Calculations on CoTeSe in Pca21, no. 29 with r2SCAN meta-GGA yield a bulk modulus of 76 GPa.
With r2SCAN+rVV10, we obtain for NaCl-type neodymium monoantimonide a bulk modulus of 62 GPa.
With r2SCAN meta-GGA, we obtain for zinc fluoroberyllate (ZnBeF4) in Pnma, no. 62 a bulk modulus of 58 GPa.
With DFT (PBEsol), we obtain for YNi2Zn3 in P6/mmm, no. 191 a bulk modulus of 122 GPa.
Calculations on V6MoSe11S3 in R3, no. 146 with r2SCAN+rVV10 yield a bulk modulus of 41 GPa.
With r2SCAN meta-GGA, we obtain for TiCuAg2 in Pmmn a bulk modulus of 123 GPa.
With r2SCAN+U, we obtain for KCr2O4 in P21/m, no. 11 a bulk modulus of 89 GPa.
Calculations on LiAgAu2Ti2O6 in Ama2, no. 40 with r2SCAN meta-GGA yield a bulk modulus of 130 GPa.